At the DD-PBE0 on HSE06 geometries level, Zn(Al)-Zr(Al) in 2H-AlN (charge -1, spin 1/2, about Cs symmetry, nucleus: Al with 4 N at 1.87 to 1.88 Å, 2.95 Å from the atom with the most spin, mean of 2 alike) shows a quadrupole coupling eQVzz/h of ²⁷Al of 2.60 MHz and a net spin on the atom (in its Voronoi cell) of 0.018 electrons.